First-principles data

DFT-HSE06 run on Pt4NiCuAl9 (Cm), neutral Al vacancy (site 8 of 9), 45-atom cell finished: electronic density of states near the Fermi level (within about 0.4 eV) = 0.346 states/eV per atom